Simulation summary

Crystal & Case & Method & Number of gauche bonds in the tails [per cell] & Mean number of bonds to the surface [per molecule] & Mean bond length from the molecule's C to the surface's Cu [Å] \\
\hline
bare Cu(100) substrate & ordered monolayer of the alkyne C10H18 (R-C≡CH → RCC* + ½ H2, R = octyl), 5.26 molecules per nm², 2 per cell & rev-vdW-DF2 & 0 & 5.5 & 2.13 \\